Calculations on hexagonal Li3Sb (P63/mmc) with PBE yield an average electron effective mass of 0.28 m0.
Calculations on cubic perovskite potassium magnesium hydride with mBJ yield an average electron effective mass of 0.45 m0.
With LDA, we obtain for rock-salt strontia (Fm3̄m) (+2.25% biaxial strain parallel to (001), zero out-of-plane strain) an average electron effective mass of 0.50 m0. In experiments on unstrained SrO (Fm-3m), the electron mass is 0.77 m_e (polaron, Hall mobility).
With PBE, we obtain for Al2AsP (P-4m2) an average electron effective mass of 0.30 m0.
With PBE+D3, we obtain for tetragonal Al₂PSb (P4̄m2) (uniaxial strain ε = +1.5% along [001]) (remark: doubtful) an average electron effective mass of 0.27 m0.
With r2SCAN, we obtain for fluorite-type strontium fluoride an average electron effective mass of 0.52 m0.
Calculations on wurtzite CdSe (P63mc) with r2SCAN+D3(BJ) yield an average electron effective mass of 0.10 m0. In the lab, it shows an electron mass of 0.13 m_e (at Γ).
With revPBE+D3(BJ), we obtain for cubic zinc(II) sulfide (external pressure of 2.5 GPa) an average electron effective mass of 0.19 m0. Experimentally, ZnS (zincblende, F-43m) at ambient pressure has an electron mass of 0.34 m_e (average mass at zone centre).
Calculations on Na2Te (Fm-3m) (at 2 GPa) with r2SCAN+D3(BJ) yield an average electron effective mass of 0.24 m0.
With vdW-DF-C09, we obtain for orthorhombic MgTe (magnesium telluride) (Cmc2₁) an average electron effective mass of 0.17 m0.
Calculations on tetragonal scandium gallium nitride Sc₂GaN₃ (I4/mmm) (-4.5% uniaxial deformation along [001], cell otherwise fixed) with mBJ yield an average electron effective mass of 0.40 m0.
Calculations on rutile magnesium fluoride (uniaxial strain ε = +2% along [001]) with PBEsol+D3 yield an average electron effective mass of 0.52 m0.